DFT results

## gaseous MoO2Cl(NMe2), name: chloro(dimethylamido)dioxomolybdenum
binary-encounter-Bethe (BEB) theory on Hartree-Fock orbitals with an ωB97M-V threshold results
remark: not checked against measurements; Hartree-Fock's electronic state may differ from DFT's
Maxwellian electron-impact ionization rate coefficient at Te = 2 eV: 2.1e-16 m³/s
Maxwellian electron-impact ionization rate coefficient at Te = 3 eV: 2e-15 m³/s
Maxwellian electron-impact ionization rate coefficient at Te = 5 eV: 1.5e-14 m³/s
Maxwellian electron-impact ionization rate coefficient at Te = 10 eV: 9.2e-14 m³/s

## gaseous Ni(NMe2)2, name: bis(dimethylamido)nickel
binary-encounter-Bethe (BEB) theory on Hartree-Fock orbitals with an ωB97M-V threshold results
remark: not checked against measurements; its ionization threshold is unsure; Hartree-Fock's electronic state may differ from DFT's; a ground state's spin is unsure
Maxwellian electron-impact ionization rate coefficient at Te = 2 eV: 7.6e-16 m³/s
Maxwellian electron-impact ionization rate coefficient at Te = 3 eV: 4.6e-15 m³/s
Maxwellian electron-impact ionization rate coefficient at Te = 5 eV: 2.5e-14 m³/s
Maxwellian electron-impact ionization rate coefficient at Te = 10 eV: 1.2e-13 m³/s

## gaseous Zn(O2CH), name: (formato)zinc
binary-encounter-Bethe (BEB) theory on Hartree-Fock orbitals with an ωB97M-V threshold results
remark: not checked against measurements
Maxwellian electron-impact ionization rate coefficient at Te = 2 eV: 2.4e-16 m³/s
Maxwellian electron-impact ionization rate coefficient at Te = 3 eV: 1.6e-15 m³/s
Maxwellian electron-impact ionization rate coefficient at Te = 5 eV: 8.8e-15 m³/s
Maxwellian electron-impact ionization rate coefficient at Te = 10 eV: 4.4e-14 m³/s

## gaseous SnH2(PH3), name: dihydrido(phosphine)tin
binary-encounter-Bethe (BEB) theory on Hartree-Fock orbitals with an ωB97M-V threshold results
remark: not checked against measurements
Maxwellian electron-impact ionization rate coefficient at Te = 2 eV: 9.7e-16 m³/s
Maxwellian electron-impact ionization rate coefficient at Te = 3 eV: 5.4e-15 m³/s
Maxwellian electron-impact ionization rate coefficient at Te = 5 eV: 2.5e-14 m³/s
Maxwellian electron-impact ionization rate coefficient at Te = 10 eV: 1e-13 m³/s

## gaseous CH2I, name: iodomethyl radical
binary-encounter-Bethe (BEB) theory on Hartree-Fock orbitals with an ωB97M-V threshold results
remark: not checked against measurements
Maxwellian electron-impact ionization rate coefficient at Te = 2 eV: 4.6e-16 m³/s
Maxwellian electron-impact ionization rate coefficient at Te = 3 eV: 3e-15 m³/s
Maxwellian electron-impact ionization rate coefficient at Te = 5 eV: 1.6e-14 m³/s
Maxwellian electron-impact ionization rate coefficient at Te = 10 eV: 6.9e-14 m³/s

## gaseous IrCp(CO)(NCMe), name: (acetonitrile)(carbonyl)(cyclopentadienyl)iridium
binary-encounter-Bethe (BEB) theory on Hartree-Fock orbitals with an ωB97M-V threshold results
remark: not checked against measurements; Hartree-Fock's electronic state may differ from DFT's
Maxwellian electron-impact ionization rate coefficient at Te = 2 eV: 2.1e-15 m³/s
Maxwellian electron-impact ionization rate coefficient at Te = 3 eV: 1e-14 m³/s
Maxwellian electron-impact ionization rate coefficient at Te = 5 eV: 4.7e-14 m³/s
Maxwellian electron-impact ionization rate coefficient at Te = 10 eV: 2e-13 m³/s

## gaseous Mo(PhEt)2, name: bis(ethylbenzene)molybdenum
binary-encounter-Bethe (BEB) theory on Hartree-Fock orbitals with an ωB97M-V threshold results
remark: not checked against measurements; Hartree-Fock's electronic state may differ from DFT's
Maxwellian electron-impact ionization rate coefficient at Te = 2 eV: 8.2e-15 m³/s
Maxwellian electron-impact ionization rate coefficient at Te = 3 eV: 3e-14 m³/s
Maxwellian electron-impact ionization rate coefficient at Te = 5 eV: 1.1e-13 m³/s
Maxwellian electron-impact ionization rate coefficient at Te = 10 eV: 3.9e-13 m³/s

## gaseous PbOCl, name: chlorooxolead
binary-encounter-Bethe (BEB) theory on Hartree-Fock orbitals with an ωB97M-V threshold results
remark: not checked against measurements; too low, as an outer core shell is left out
Maxwellian electron-impact ionization rate coefficient at Te = 2 eV: 1.8e-16 m³/s
Maxwellian electron-impact ionization rate coefficient at Te = 3 eV: 1.7e-15 m³/s
Maxwellian electron-impact ionization rate coefficient at Te = 5 eV: 1.1e-14 m³/s
Maxwellian electron-impact ionization rate coefficient at Te = 10 eV: 5.9e-14 m³/s

## gaseous SiMe2I2, name: diiododimethylsilane
binary-encounter-Bethe (BEB) theory on Hartree-Fock orbitals with an ωB97M-V threshold results
remark: not checked against measurements
Maxwellian electron-impact ionization rate coefficient at Te = 2 eV: 8e-16 m³/s
Maxwellian electron-impact ionization rate coefficient at Te = 3 eV: 5.9e-15 m³/s
Maxwellian electron-impact ionization rate coefficient at Te = 5 eV: 3.4e-14 m³/s
Maxwellian electron-impact ionization rate coefficient at Te = 10 eV: 1.6e-13 m³/s

## gaseous ReO(OMe), name: methoxooxorhenium
binary-encounter-Bethe (BEB) theory on Hartree-Fock orbitals with an ωB97M-V threshold results
remark: not checked against measurements; Hartree-Fock's electronic state may differ from DFT's
Maxwellian electron-impact ionization rate coefficient at Te = 2 eV: 3.2e-16 m³/s
Maxwellian electron-impact ionization rate coefficient at Te = 3 eV: 2.3e-15 m³/s
Maxwellian electron-impact ionization rate coefficient at Te = 5 eV: 1.4e-14 m³/s
Maxwellian electron-impact ionization rate coefficient at Te = 10 eV: 6.9e-14 m³/s

## gaseous GeMe3(OPh), name: trimethyl(phenoxy)germane
binary-encounter-Bethe (BEB) theory on Hartree-Fock orbitals with an ωB97M-V threshold results
remark: not checked against measurements
Maxwellian electron-impact ionization rate coefficient at Te = 2 eV: 7.9e-16 m³/s
Maxwellian electron-impact ionization rate coefficient at Te = 3 eV: 5.5e-15 m³/s
Maxwellian electron-impact ionization rate coefficient at Te = 5 eV: 3.3e-14 m³/s
Maxwellian electron-impact ionization rate coefficient at Te = 10 eV: 1.7e-13 m³/s

## gaseous CdO, name: cadmium monoxide
binary-encounter-Bethe (BEB) theory on Hartree-Fock orbitals with an ωB97M-V threshold results
remark: not checked against measurements; spin-contaminated
Maxwellian electron-impact ionization rate coefficient at Te = 2 eV: 2.6e-16 m³/s
Maxwellian electron-impact ionization rate coefficient at Te = 3 eV: 1.6e-15 m³/s
Maxwellian electron-impact ionization rate coefficient at Te = 5 eV: 8.5e-15 m³/s
Maxwellian electron-impact ionization rate coefficient at Te = 10 eV: 3.9e-14 m³/s

## gaseous IrF2(NH2), name: amidodifluoroiridium
binary-encounter-Bethe (BEB) theory on Hartree-Fock orbitals with an ωB97M-V threshold results
remark: not checked against measurements; Hartree-Fock's electronic state may differ from DFT's
Maxwellian electron-impact ionization rate coefficient at Te = 2 eV: 2.1e-16 m³/s
Maxwellian electron-impact ionization rate coefficient at Te = 3 eV: 1.6e-15 m³/s
Maxwellian electron-impact ionization rate coefficient at Te = 5 eV: 1e-14 m³/s
Maxwellian electron-impact ionization rate coefficient at Te = 10 eV: 5.5e-14 m³/s

## gaseous PdCp, name: (cyclopentadienyl)palladium
binary-encounter-Bethe (BEB) theory on Hartree-Fock orbitals with an ωB97M-V threshold results
remark: not checked against measurements; Hartree-Fock's electronic state may differ from DFT's; a structure keeps a stray imaginary mode
Maxwellian electron-impact ionization rate coefficient at Te = 2 eV: 1.4e-15 m³/s
Maxwellian electron-impact ionization rate coefficient at Te = 3 eV: 7e-15 m³/s
Maxwellian electron-impact ionization rate coefficient at Te = 5 eV: 3.2e-14 m³/s
Maxwellian electron-impact ionization rate coefficient at Te = 10 eV: 1.3e-13 m³/s

## gaseous HfCl3(NEtMe), name: trichloro(ethylmethylamido)hafnium
binary-encounter-Bethe (BEB) theory on Hartree-Fock orbitals with an ωB97M-V threshold results
remark: not checked against measurements; Hartree-Fock's electronic state may differ from DFT's
Maxwellian electron-impact ionization rate coefficient at Te = 2 eV: 3.8e-16 m³/s
Maxwellian electron-impact ionization rate coefficient at Te = 3 eV: 3.5e-15 m³/s
Maxwellian electron-impact ionization rate coefficient at Te = 5 eV: 2.6e-14 m³/s
Maxwellian electron-impact ionization rate coefficient at Te = 10 eV: 1.4e-13 m³/s

## gaseous Zr(MeCp), name: (methylcyclopentadienyl)zirconium
binary-encounter-Bethe (BEB) theory on Hartree-Fock orbitals with an ωB97M-V threshold results
remark: not checked against measurements; Hartree-Fock's electronic state may differ from DFT's; a ground state's spin is unsure
Maxwellian electron-impact ionization rate coefficient at Te = 2 eV: 4.4e-15 m³/s
Maxwellian electron-impact ionization rate coefficient at Te = 3 eV: 1.6e-14 m³/s
Maxwellian electron-impact ionization rate coefficient at Te = 5 eV: 5.5e-14 m³/s
Maxwellian electron-impact ionization rate coefficient at Te = 10 eV: 1.9e-13 m³/s

## gaseous TeO2, name: tellurium dioxide
binary-encounter-Bethe (BEB) theory on Hartree-Fock orbitals with an ωB97M-V threshold results
remark: not checked against measurements
Maxwellian electron-impact ionization rate coefficient at Te = 2 eV: 1.1e-16 m³/s
Maxwellian electron-impact ionization rate coefficient at Te = 3 eV: 1.1e-15 m³/s
Maxwellian electron-impact ionization rate coefficient at Te = 5 eV: 7.7e-15 m³/s
Maxwellian electron-impact ionization rate coefficient at Te = 10 eV: 4.3e-14 m³/s

## gaseous SiCl3(Me-amd), name: trichloro(N,N'-dimethylacetamidinato)silane
binary-encounter-Bethe (BEB) theory on Hartree-Fock orbitals with an ωB97M-V threshold results
remark: not checked against measurements
Maxwellian electron-impact ionization rate coefficient at Te = 2 eV: 4.9e-16 m³/s
Maxwellian electron-impact ionization rate coefficient at Te = 3 eV: 4.3e-15 m³/s
Maxwellian electron-impact ionization rate coefficient at Te = 5 eV: 3e-14 m³/s
Maxwellian electron-impact ionization rate coefficient at Te = 10 eV: 1.6e-13 m³/s

## gaseous SeI4, name: selenium tetraiodide
binary-encounter-Bethe (BEB) theory on Hartree-Fock orbitals with an ωB97M-V threshold results
remark: not checked against measurements
Maxwellian electron-impact ionization rate coefficient at Te = 2 eV: 1.7e-15 m³/s
Maxwellian electron-impact ionization rate coefficient at Te = 3 eV: 1.1e-14 m³/s
Maxwellian electron-impact ionization rate coefficient at Te = 5 eV: 5.6e-14 m³/s
Maxwellian electron-impact ionization rate coefficient at Te = 10 eV: 2.3e-13 m³/s

## gaseous IrF(CO), name: carbonylfluoroiridium
binary-encounter-Bethe (BEB) theory on Hartree-Fock orbitals with an ωB97M-V threshold results
remark: not checked against measurements; Hartree-Fock's electronic state may differ from DFT's
Maxwellian electron-impact ionization rate coefficient at Te = 2 eV: 1.4e-16 m³/s
Maxwellian electron-impact ionization rate coefficient at Te = 3 eV: 1.3e-15 m³/s
Maxwellian electron-impact ionization rate coefficient at Te = 5 eV: 9e-15 m³/s
Maxwellian electron-impact ionization rate coefficient at Te = 10 eV: 5.2e-14 m³/s

## gaseous SiF3(NH3), name: amminetrifluorosilicon
binary-encounter-Bethe (BEB) theory on Hartree-Fock orbitals with an ωB97M-V threshold results
remark: not checked against measurements
Maxwellian electron-impact ionization rate coefficient at Te = 2 eV: 2.1e-16 m³/s
Maxwellian electron-impact ionization rate coefficient at Te = 3 eV: 1.2e-15 m³/s
Maxwellian electron-impact ionization rate coefficient at Te = 5 eV: 7.1e-15 m³/s
Maxwellian electron-impact ionization rate coefficient at Te = 10 eV: 4.1e-14 m³/s

## gaseous MoS2, name: molybdenum disulfide
binary-encounter-Bethe (BEB) theory on Hartree-Fock orbitals with an ωB97M-V threshold results
remark: not checked against measurements; its ionization threshold is unsure; Hartree-Fock's electronic state may differ from DFT's
Maxwellian electron-impact ionization rate coefficient at Te = 2 eV: 6.5e-16 m³/s
Maxwellian electron-impact ionization rate coefficient at Te = 3 eV: 4.4e-15 m³/s
Maxwellian electron-impact ionization rate coefficient at Te = 5 eV: 2.4e-14 m³/s
Maxwellian electron-impact ionization rate coefficient at Te = 10 eV: 1e-13 m³/s

## gaseous Pt(PF3)4, name: tetrakis(trifluorophosphine)platinum
binary-encounter-Bethe (BEB) theory on Hartree-Fock orbitals with an ωB97M-V threshold results
remark: not checked against measurements; Hartree-Fock's electronic state may differ from DFT's
Maxwellian electron-impact ionization rate coefficient at Te = 2 eV: 3.5e-16 m³/s
Maxwellian electron-impact ionization rate coefficient at Te = 3 eV: 2.6e-15 m³/s
Maxwellian electron-impact ionization rate coefficient at Te = 5 eV: 1.8e-14 m³/s
Maxwellian electron-impact ionization rate coefficient at Te = 10 eV: 1.1e-13 m³/s

## gaseous Ga(MeCp)Me2, name: dimethyl(methylcyclopentadienyl)gallium
binary-encounter-Bethe (BEB) theory on Hartree-Fock orbitals with an ωB97M-V threshold results
remark: not checked against measurements
Maxwellian electron-impact ionization rate coefficient at Te = 2 eV: 9.5e-16 m³/s
Maxwellian electron-impact ionization rate coefficient at Te = 3 eV: 6e-15 m³/s
Maxwellian electron-impact ionization rate coefficient at Te = 5 eV: 3.3e-14 m³/s
Maxwellian electron-impact ionization rate coefficient at Te = 10 eV: 1.6e-13 m³/s